Calculated properties

Crystal	Symmetry	System	Method	Remark	Result
monoclinic Ge₂Bi₂Se₅ (010) surface	Cm, monoclinic	5.7 Å film	DFT-r2SCAN	-	conduction band minimum below the vacuum level 3.44 eV
monoclinic Cu₅Ni₆Ta (001) surface	P2/m, monoclinic	6.1 Å film	DFT-r2SCAN	doubtful	density of states N(E) averaged over approximately EF ± 0.2 eV 0.595 states/eV per atom
orthorhombic cesium tetrachloroferrate(III)	Pnma, orthorhombic	neutral interstitial Cl, 24-atom cell, from the pure elements	DFT-r2SCAN	-	E_f 0.46 eV
MgSc2Br6	C2/m	-	HSE06+D3(BJ)	doubtful: it includes the strain energy of another functional's geometry	formation energy -1.86 eV atom⁻¹
tetragonal Ni₅ZrAs	P4/mmm, tetragonal	Ga replacing As, 1 in 4	r2SCAN+SOC	-	density of states N(E) averaged over approximately EF ± 0.4 eV 0.380 states/eV per atom
tetragonal RuOs₃Ta₁₂	I4/mmm, tetragonal	-	optB86b-vdW	-	atomic volume 16.9 Å³/atom
monoclinic MoW₂SeS₃Te₂	Cm, monoclinic	-	r2SCAN+D3(BJ)	-	atomic volume 20.8 Å³/atom
monoclinic Ti₂CuO₅	C2/c, monoclinic	neutral interstitial Ti, 32-atom cell	DFT-PBEsol	-	total spin magnetic moment of the cell 0.000 μ_B; maximum spin magnetic moment on a single atom 0.000 μ_B
MnIn2HfO6	R3	neutral Hf-on-Mn antisite, 40-atom cell	PBEsol0	-	computed largest Eg near the Fermi energy 2.129 eV; computed E_gap (HOMO-LUMO) 2.129 eV; total spin magnetic moment of the cell 15 μ_B; maximum spin magnetic moment on a single atom 4.565 μ_B
Sb₂SSeTe	-	ultrathin sheet	DFT-r2SCAN	doubtful: the cell's symmetry or starting geometry may have kept it from a lower structure	conduction band minimum below the vacuum level 4.91 eV
rhombohedral ordered InP₀.₂₅As₀.₇₅ (101̄0) surface	R3̄m, rhombohedral	5.7 Å film	DFT-HSE06	-	density of states N(E) averaged over approximately EF ± 0.2 eV 0.238 states/eV per atom
inverse perovskite Sr₃GeO (100) surface	Pnma, orthorhombic	7.1 Å film	DFT-HSE06	-	computed band gap Eg 0.41 eV